Simulation summary

[PET-OMAD-S (machine-learned potential)] Nb10SnPb in C2/m, -1.5% uniaxial strain along [100] (remark: without LO-TO splitting): highest-frequency Γ mode without LO–TO splitting = 238 cm^-1